MoSBr in F-43m / HSE06@PBE / theoretical lowest direct bandgap: 1.702 eV
tetragonal Pb2RuGeO6 in I4/m / DFT (PBEsol) / N(E) within ~0.2 eV of EF: 0.459 states/eV per atom / spin polarization around the Fermi energy: -81.71 % / maximum local spin moment: 1.257 Bohr magnetons